| Formula | Symmetry | Method | Remark | Formation energy [eV per atom] |
|---|---|---|---|---|
| Hf₂Zr₃NbN₆ | P6̄2m | LDA | - | -2.04 |
| La₄Ga₂N | I4/mmm | HSE06 | - | -0.76 |
| Sc2TiPd3 | Cmmm | MACE-MPA-0 (machine-learned potential) | - | -0.76 |
| Ti3Mg5 | Pmmm | TM | - | 0.16 |
| SrSn4 | I4/mmm | PBEsol | - | -0.28 |
| NbVCu₈ | Cmmm | LDA | doubtful: it includes the strain energy of another functional's geometry | 0.06 |
| Hg2GeTe4 | I-42m | r²SCAN | - | -0.13 |
| Ru2CoAl4 | R-3m | HSE06 | - | -0.52 |